1. reaction cyclo[CCHCHCHCHCH]* → cyclo[CCCHCHCHCH]* + H* on Si/Ti-terminated C54-TiSi2(131) (axes a < b < c): r²SCAN+rVV10//rev-vdW-DF2 (remark: not checked against measurements) energy of reaction with all species adsorbed separately 0.16 eV
2. reaction SiCH3* → CH3* + Si* on Mo/Si-terminated tetragonal MoSi2(110): r²SCAN+rVV10//rev-vdW-DF2 (remark: not checked against measurements) energy of reaction with all species adsorbed separately 0.52 eV
3. the reaction AlI3* + CuCl* → AlClI3* + Cu* on Al/Cu-terminated θ-CuAl2(101): r²SCAN+rVV10//rev-vdW-DF2 (remark: this method puts whole depositions too far uphill) energy of reaction with all species adsorbed separately 0.73 eV
4. reaction Al(CH3)3* → Al(CH3)2* + CH3* on Al/Ni-terminated NiAl(110) precovered with 3.0 Me-amd per nm², 1.64 nm² cell, Me-amd: N,N'-dimethylacetamidinate: optB88-vdW//rev-vdW-DF2 (remark: this method puts whole depositions too far uphill) energy of reaction with all species adsorbed separately 0.12 eV
5. the reaction CH2CC(O)O* → CHCC(O)O* + H* on Ir(100): optB88-vdW//rev-vdW-DF2 (remark: not checked against measurements) energy of reaction with all species adsorbed separately -0.11 eV
6. Cl-covered Si0.5Ge0.5(100) surface (2×1, 1 Cl on each dimer atom), etch step (*Si)2GeCl2 → the surface without it + GeCl2(g) (GeCl2 leaving; once the site has reacted with 1 HCl), at the Ge that starts bonded to Cl at 2.17, Cl at 2.19, Si at 2.41 and Si at 2.43 Å, whose 2.43 Å bond breaks, whose 2.41 Å bond breaks, 1.22 nm² cell: rev-vdW-DF2//r²SCAN+rVV10 (remark: r2SCAN+rVV10 missed its lab check on desorption; includes the strain of a crowded layer; one random arrangement of the alloy) reaction energy to separated products 1.56 eV, energy required to desorb the volatile reaction product 0.53 eV
7. β-Si3N4(0001) surface with 6.0 NH2/nm² and 6.0 NH/nm², reaction N-H* + N-Ti(NMe2)3* → (N)2Ti(NMe2)2* + HNMe2 (later ligand exchange; following N-H* + Ti(NMe2)4 → N-Ti(NMe2)3* + HNMe2; the grafted Ti is bonded to one NH of the surface), A_cell = 1.50 nm²: RPBE//r²SCAN+rVV10 (remark: not checked against measurements; may be largely strain) reaction energy to the separated products -0.06 eV, energy of reaction to the adsorbed products, without desorption 0.06 eV, energy cost of releasing the product molecule from the surface into the gas phase -0.12 eV
8. bond-breaking step that turns adsorbed HN(CH3)2 into adsorbed N(CH3)2 plus hydrogen adatom on Co/Si-terminated CoSi2(110): r²SCAN+rVV10//rev-vdW-DF2 (remark: not checked against measurements) energy of reaction with all species adsorbed separately -0.41 eV